Computed values

tetragonal Hg2ZnMgTe4 in I-42m, +3% (001) biaxial strain by r2SCAN meta-GGA → strain energy 7.767 meV atom⁻¹, mean biaxial stress (tension positive) 1.215 GPa